Simulation summary

| Compound | Space group | Case | Theory | Result |
|---|---|---|---|---|
| tetragonal F1 Gd1 Se1 | P4/nmm, no. 129 | 155Gd Mössbauer resonance | DFT-r2SCAN | isomer shift against a source in SmPd3 (Gd) 0.62 mm/s; quadrupole coupling (Gd) 2.76 mm/s; field gradient Vzz (Gd) 6.27 ×10²¹ V/m²; field gradient's asymmetry (Gd) 0.00 |
| orthorhombic Bi1 Ge2 Sr2 | Cmmm, no. 65 | - | r²SCAN+rVV10 | quadrupole coupling size (Ge) 52.6 MHz; highest NQR line (Ge) 8.77 MHz; field gradient Vzz (Bi) 104 ×10²¹ V/m²; field gradient's asymmetry (Bi) 0.01; quadrupole coupling size (Bi) 1058 MHz; highest NQR line (Bi) 176 MHz |